Calculated properties

## H interstitial near the Si(001) interface with HfO$_{2}$, 0.8 Å into the amorphous HfO2 from interface 2, the lower (001) face of Si against HfO2, bonded to 1 O at charge +1, bonded to 2 Hf at charge -1
HSE06 results
remark: one site in one model; one charge is only metastable; its rebonding leaves an atom further out short of a bond; its depth differs with its charge; this method missed its lab check
energy of the 0/-1 charge transition level above the valence-band maximum of silicon: -0.36 eV
depth of the (0/-1) transition level below the Si conduction band edge: 1.48 eV
(0/-1) charge transition level above the VBM of amorphous HfO$_{2}$: 2.49 eV
trap level (0/-1) below E$_{C}$ of a-HfO$_{2}$: 3.07 eV

## O dangling bond (backed by one Si) with added F near the interface of SiO2 on Si(001) (model 2), 3.8 Å from interface 2 on the amorphous SiO$_{2}$ side
TASK results
remark: one site in one model; one charge is only metastable; a lower structure may be missing; the passivant doesn't stay bonded at the defect; the defect moves or rebonds away from this site; a nearby site is lower; a lower state of another sort isn't counted; its depth differs with its charge; the same calculation in HSE06 missed its lab check
energy of the 0/-1 charge transition level above the valence-band maximum of silicon: -2.04 eV